DFT results

* rhombohedral PbPTe3 (No. 148), isolated sheet, 1-layer slab: rev-vdW-DF2 electron affinity (EA) 4.28 eV
* rhombohedral Ga4AlP2As3 (No. 160): AM05 CBM effective mass 0.09 m_e
* antifluorite K2Se, (111) facet, t_film = 8.6 Å: HSE06@PBE E_vac − E_VBM 4.02 eV
* rhombohedral CdI2 (No. 160), isolated sheet, 2-layer slab: PBE+D3(BJ) CBM effective mass 0.46 m_e
* TaNbS2F4 (P4/mmm), neutral Ta interstitial, 32-atom cell: GGA-PBEsol greatest distance moved by any host atom 0.671 Å
* trigonal HfNbS4 (No. 164), Sc_Hf center, 1-in-4 replacement: GGA-PBEsol (remark: doubtful: it includes the strain energy of another functional's geometry) energy of substitution 0.17 eV
* trigonal Al2AsP (No. 156), (11-20) facet, t_film = 5.9 Å: GGA-PBE electron affinity (EA) 4.57 eV
* Sr2ZrTiO6 (Fm-3m): HSE calculated E_g 4.02 eV
* trigonal PbGe7 (No. 156): GGA-PBE N(E) within ~0.4 eV of E_F 0.144 states/eV per atom
* trigonal ScCu2AlO4 (No. 164), (11-20) facet, t_film = 4.5 Å: AM05 electron affinity (EA) 2.62 eV
* monoclinic LuNbS6 (No. 6): PBE+D3(BJ) volume 19.6 Å³/atom
* orthorhombic SnGe5 (No. 44), (010) facet, H-terminated 6.2 Å slab: PBE+D3(BJ) electron affinity (EA) 3.73 eV
* FeSi-type PtGa, (110) facet, t_film = 3.5 Å: GGA-PBE N(E) within ~0.2 eV of E_F 0.531 states/eV per atom
* monoclinic HfZrO4 (No. 4), (001) facet, t_film = 10.6 Å: GGA-PBEsol (remark: doubtful: it includes the strain energy of another functional's geometry) E_surf 2.65 J m-2
* monoclinic Pt8GeSi3 (No. 12): WC (remark: doubtful: it includes the strain energy of another functional's geometry) E_f -0.65 eV atom⁻¹
* hexagonal ScHfSi (No. 194), (10-10) facet, t_film = 4.0 Å: GGA-PBEsol N(E) within ~0.2 eV of E_F 1.564 states/eV per atom
* In5BN4P2 (P3m1), Ge substituting for In (site 1 of 5), 1 in 15: GGA-PBEsol a 3.526 Å, unit-cell edge length c 17.87 Å, average distance from the dopant site to its 3 nearest neighbors 1.925 Å, ΔV/V (per-atom volumes) -1.086 %
* cubic LiAgTe (No. 216): GGA-PBEsol calculated smallest direct gap 0.694 eV
* hexagonal Na4MgInPb2 (No. 187): r²SCAN+SOC N(E) within ~0.4 eV of E_F 0.324 states/eV per atom
* Pt2Sn3 (P63/mmc): GGA-PBE (remark: doubtful) N(E) within ~0.4 eV of E_F 0.289 states/eV per atom
* tetragonal Sr2HfSnO6 (No. 87), (100) facet, t_film = 8.5 Å: r²SCAN+D3(BJ) electron affinity (EA) 3.14 eV
* PtTe2, thin film exposing the (10-10) face, ~14 Å thick: LDA vacuum work function 5.04 eV
* rhombohedral Tl3AsSe3 (No. 160), (11-20) facet, t_film = 9.7 Å: revPBE calculated smallest direct gap 1.179 eV [measured: bulk Tl3AsSe3 (R3m): band gap 1.3 eV]
* cubic CaB6 (No. 221), (110) facet, t_film = 5.9 Å: GGA-PBEsol (remark: doubtful: it includes the strain energy of another functional's geometry) E_surf 3.03 J m-2